Computed values

According to HSE, CaCuN (space group P4/mmm, no. 123) has a calculated band gap of 0.47 eV.
At the HSE level, Si (elemental silicon) (space group P222_1, no. 17) shows a calculated band gap of 1.44 eV. In the lab, Si (diamond structure, Fd-3m) shows a band gap of 1.12 eV.